Computed values

Crystal, Symmetry, System, Theory, Remark, Result
Sc7HfMo12O48, P1, -, r2SCAN meta-GGA, -, ρ 3.22 g/cc; energy above the lowest-energy combination of other phases 18 meV atom⁻¹; atomization energy per atom 6.16 eV per atom; density of states at the Fermi energy 0.21 per eV per atom
BaP2, #14, -, r2SCAN meta-GGA, -, formation energy per atom -1.00 eV per atom
Mg8Cd8O15Se, P1, -, r²SCANh, -, computed Eg^SOC 2.36 eV; ρ 6.25 g/cc; energy above the lowest-energy combination of other phases 167 meV atom⁻¹
Ta2SiC, #194, -, r2SCAN meta-GGA, -, bulk modulus 237 GPa
Al7BiTe16O44, #1, -, r²SCANh, -, magnetic moment 0.00 μB per atom
AlCdAsSe, #160, antimony dopant on a selenium site (Sb_Se), "the study of a defect (r²SCAN+rVV10, against HSE06's band edges, with one trapped carrier's self-interaction removed)", -, ΔEf of the defect at midgap under optimal growth conditions for its formation 1.34 eV
BeSr2O3, #15, -, r2SCAN meta-GGA, -, ρ 4.38 g/cc; energy above the lowest-energy combination of other phases 83 meV atom⁻¹; atomization energy per atom 5.55 eV per atom
GaNb2C MAX phase, #194, -, GGA-PBEsol, -, modulus of rigidity 115 GPa; Young's modulus E 287 GPa
La4Ge2Sb, #122, -, r2SCAN meta-GGA, -, bulk modulus 52 GPa
NiU2Sb4, #115, -, r2SCAN meta-GGA, -, magnetic moment 0.00 μB per atom
VAlB, Cmcm, -, r2SCAN meta-GGA, the magnetic order is undecided, largest atomic magnetic moment 0.20 μ_B; magnetization 0.09 T; absolute DOS spin polarization at EF 30 %; energy change from FM to the most stable non-FM ordering 0.0 meV per magnetic atom
(102) In2GeSe surface, #122, -, r²SCAN+rVV10, -, surface energy per unit area 0.64 J m⁻²
(10-11) Ga2Se3 surface, #164, -, r²SCAN+rVV10, perhaps lowered by a distortion, surface energy per unit area 0.24 J m⁻²
OsPbO3, #227, -, r²SCAN+rVV10, -, ρ 10.81 g/cc; energy above the lowest-energy combination of other phases 73 meV atom⁻¹; atomization energy per atom 5.21 eV per atom; density of states at the Fermi energy 0.46 per eV per atom
Ru4U2Dy3, #139, -, r2SCAN meta-GGA, 4f moments left out, magnetic moment 0.26 μB per atom
ordered Ta0.375Nb0.625, #123, -, GGA-PBEsol, -, ρ 11.89 g/cc; energy above the lowest-energy combination of other phases 3 meV atom⁻¹; density of states at the Fermi energy 1.44 per eV per atom